PBEsol run on ZnTe (F-43m), Ta substituting for Zn, 1 in 16 (remark: doubtful: the cell isn't fully relaxed) finished: total spin moment ms of the cell = 2.25 μ_B, maximum local spin moment = 1.186 μ_B
LDA run on CaMg2MnSe4 (Fmmm, No. 69), P_Se defect (next to 1 Ca, 4 Mg and 1 Mn), substitution level 1/16 finished: total spin moment ms of the cell = 0.993 μ_B, maximum local spin moment = 4.300 μ_B
LDA run on PbZrO3 (Pbam), Ag substituting for Pb (8-fold site), 1 in 8 (remark: doubtful) finished: total spin moment ms of the cell = 0.000 μ_B, maximum local spin moment = 0.000 μ_B
HSE06 run on Na4TcO5 (I4, No. 79), Mn_Na defect, substitution level 1/12 finished: total spin moment ms of the cell = 1 μ_B, maximum local spin moment = 3.443 μ_B
r2SCAN+rVV10 run on WO3 (P-421m, No. 113), Ge_W defect, substitution level 1/8 finished: total spin moment ms of the cell = 1.999 μ_B, maximum local spin moment = 0.824 μ_B
PBE0 run on BaMg2FeH8 (P-3m1), Ga substituting for Mg, 1 in 6 (remark: doubtful) finished: total spin moment ms of the cell = 0.000 μ_B, maximum local spin moment = 0.000 μ_B
r²SCAN run on CaMg2S3 (Immm), neutral Ca vacancy, 30-atom cell (remark: doubtful: the moment doesn't fit the electron count, so bands are partly filled on this k-mesh) finished: total spin moment ms of the cell = 1.343 μ_B, maximum local spin moment = 0.145 μ_B
r²SCAN run on RbCuO (I4/mmm, No. 139), Sr_Rb defect, substitution level 1/12 (remark: doubtful) finished: total spin moment ms of the cell = 0.333 μ_B, maximum local spin moment = 0.007 μ_B
PBEsol run on FeGa3 (P42/mnm, No. 136), Pb_Ga defect (2-fold site), with 4.17% lead (remark: doubtful: the moment doesn't fit the electron count, so bands are partly filled on this k-mesh) finished: total spin moment ms of the cell = 0.707 μ_B, maximum local spin moment = 0.095 μ_B
PBEsol run on monoclinic La2SiO5, H_O defect (site 4 of 5), substitution level 1/40 finished: total spin moment ms of the cell = 1 μ_B, maximum local spin moment = 0.073 μ_B
PBEsol run on Rb3NaRu2O8 (P-3m1), neutral Na interstitial, 28-atom cell finished: total spin moment ms of the cell = 7 μ_B, maximum local spin moment = 0.845 μ_B
LDA+U run on BaNiO3 (P63mc, No. 186), Na_Ni defect, substitution level 1/6 finished: total spin moment ms of the cell = 3.001 μ_B, maximum local spin moment = 0.228 μ_B
rVV10 run on Pb3O4 (P42/mbc), As substituting for O (site 1 of 2), 1 in 16 finished: total spin moment ms of the cell = 0.999 μ_B, maximum local spin moment = 0.270 μ_B
r²SCAN run on Bi2Se3O10 (C2/c, No. 15), Br_Se defect (4-fold site), substitution level 1/6 finished: total spin moment ms of the cell = 1 μ_B, maximum local spin moment = 0.099 μ_B
r2SCAN+rVV10 run on CrAuSe4 (P2/m, No. 10), Nb_Cr defect, substitution level 1/4 finished: total spin moment ms of the cell = 1 μ_B, maximum local spin moment = 3.011 μ_B
PBEsol run on ordered Cs1.5Rb0.5Te (P-4m2, No. 115), V_Cs^0 defect (site 2 of 3), 24 atoms per supercell finished: total spin moment ms of the cell = 0.986 μ_B, maximum local spin moment = 0.137 μ_B
PBEsol run on Rb2H2SeO2Cl4 (Cmc21, No. 36), Li_i^0 defect, 44 atoms per supercell finished: total spin moment ms of the cell = 1 μ_B, maximum local spin moment = 0.199 μ_B
HSE06 run on TiIr6Rh (Fm-3m, No. 225), Co_Rh defect, substitution level 1/4 (remark: doubtful) finished: total spin moment ms of the cell = 0.582 μ_B
LDA run on geikielite (MgTiO3) (R-3, No. 148), Bi_Ti defect, substitution level 1/8 finished: total spin moment ms of the cell = 0.994 μ_B, maximum local spin moment = 0.169 μ_B
HSE06 run on Pr3Tl (Pm-3m, No. 221), V_Tl^0 defect, 32 atoms per supercell (remark: doubtful) finished: total spin moment ms of the cell = 63.45 μ_B
r2SCAN+D4 run on Ag2Ga2STe3 (C2), Sb substituting for Te (site 1 of 2), 1 in 12 finished: total spin moment ms of the cell = 1 μ_B, maximum local spin moment = 0.256 μ_B
r2SCAN+D3(BJ) run on PtBr2I2 (C2/m, No. 12), Se_Br defect, substitution level 1/10 finished: total spin moment ms of the cell = 1 μ_B, maximum local spin moment = 0.584 μ_B
SCAN+rVV10 run on KCr3O8 (P-1), neutral O interstitial, 36-atom cell finished: total spin moment ms of the cell = 9.001 μ_B, maximum local spin moment = 2.686 μ_B
r²SCAN run on Cu3PS4 (Pmn21, No. 31), Te_Cu defect (site 1 of 2), substitution level 1/12 finished: total spin moment ms of the cell = 0.997 μ_B, maximum local spin moment = 0.340 μ_B
r²SCAN run on Ba2SiSe4 (Ama2, No. 40), B_Si defect, substitution level 1/4 finished: total spin moment ms of the cell = 0.999 μ_B, maximum local spin moment = 0.203 μ_B
LDA run on Ba2ZnAs2 (C2/c), Au substituting for Zn, 1 in 6 (remark: doubtful) finished: total spin moment ms of the cell = 0.001 μ_B, maximum local spin moment = 0.000 μ_B
BEEF-vdW run on beta-InSe (P63/mmc, No. 194), vanadium-for-Se substitution, substitution level 1/16 (remark: doubtful: the moment doesn't fit the electron count, so bands are partly filled on this k-mesh) finished: total spin moment ms of the cell = 4.19 μ_B, maximum local spin moment = 2.956 μ_B
HSE06 run on MgO2 (Pa-3, No. 205), As_Mg defect, substitution level 1/16 finished: total spin moment ms of the cell = 1 μ_B
PBEsol run on ordered Cd0.5Hg0.5S0.625Te0.375 (Pm, No. 6), As_Te defect (site 1 of 3), substitution level 1/6 (remark: doubtful: the moment doesn't fit the electron count, so bands are partly filled on this k-mesh) finished: total spin moment ms of the cell = 0.666 μ_B, maximum local spin moment = 0.134 μ_B
HSE06 run on V5Se8 (C2/m), neutral Se-on-V antisite (site 2 of 3), 26-atom cell (remark: doubtful) finished: total spin moment ms of the cell = 7.435 μ_B, maximum local spin moment = 1.918 μ_B
r2SCAN+rVV10 run on InGaZnO4 (R3m, No. 160), Cd_In defect, substitution level 1/4 finished: total spin moment ms of the cell = 1 μ_B, maximum local spin moment = 0.151 μ_B
PBEsol run on In2Ga2AlN5 (Cm), Si substituting for N (next to 2 Ga and 2 In), 1 in 25 finished: total spin moment ms of the cell = 1 μ_B, maximum local spin moment = 0.183 μ_B